Q: What does HSE06-D3(BJ)//r²SCAN+rVV10 give for the reaction O-H* + MoO2Cl2 → O-MoO2Cl* + HCl on amorphous HfO2 with 6.7 OH per nm² (1.19 nm² cell) (remark: r2SCAN+rVV10 missed its lab check on barriers; a lower path may exist; one patch of a glass that a learned potential made)?
A: The ΔE‡ (from the adsorbed state) is 0.72 eV and the ΔE$_{TS}$ (vs. separated reactants) is -1.15 eV.

Q: What does HSE06-D3(BJ)//r²SCAN+rVV10 give for the reaction O-H* + AlMe2Cl → O-AlMeCl* + CH4 (first ligand exchange) on hydroxylated monoclinic ZrO2(-111), with 4.5 bridging OH per nm² (1.33 nm² cell) (remark: r2SCAN+rVV10 missed its lab check on barriers; a lower path may exist)?
A: The transition-state energy relative to the adsorbed state is 0.67 eV, the relative energy of the transition state (zero = separated reactants) is -2.18 eV and the ΔE‡_rev (adsorbed products) is 1.69 eV.